Computed values

crystal & symmetry & system & functional & remark & surface energy γ [J/m²] \\
\hline
rhombohedral Co1 Ni5 Pb8 Pd3 Zr8 & R3m & (0001) facet & PBEsol & - & 1.63 \\
CdZnSb2 & P21/m & (10-2) surface & r2SCAN & - & 0.30 \\
tetragonal Ag1 Hg2 Te4 Tl1 & I$\bar{4}$2m & (100) facet & r2SCAN+rVV10 & - & 0.35 \\
orthorhombic Al1 Ir1 Mn6 & Amm2 & (100) facet & r2SCAN & - & 1.71 \\
monoclinic Bi2 Mg9 Te6 & C2 & (001) facet & r2SCAN+rVV10 & - & 0.34 \\
rhombohedral Fe7 Nb4 Zr2 & R$\bar{3}$m & (01$\bar{1}$8) facet & r2SCAN & - & 2.49 \\
cubic As8 Ga6 Ge1 Hg1 & F$\bar{4}$3m & (331) facet & r2SCAN & - & 0.70 \\
monoclinic Mn5 O12 Si1 & C2/m & (010) facet & r2SCAN+U & - & 1.27 \\
tetragonal Be1 Cu3 Te4 & I$\bar{4}$2m & (111) facet & r2SCAN+rVV10 & - & 0.56 \\
monoclinic B6 Mn22 Ru1 & Cm & (11$\bar{1}$) facet & r2SCAN & - & 1.92 \\
NbV7O8 & I-42m & (211) surface & r2SCAN & - & 1.44 \\
cubic Er4 Mg1 Mn1 & F$\bar{4}$3m & (331) facet & r2SCAN & - & 1.09 \\
monoclinic antimony(III,V) oxide & C2 & (011) facet & r2SCAN & perhaps lowered by a distortion & 0.58 \\
In2SnSe & R3m & (11-23) surface & r2SCAN+rVV10 & - & 0.40 \\
triclinic Hf7 O44 Th14 Ti1 & P1 & (110) facet & r2SCAN & - & 1.49 \\
monoclinic Ca3 S9 Sc2 Zn3 & C2/c & (22$\bar{1}$) facet & r2SCAN & - & 0.46 \\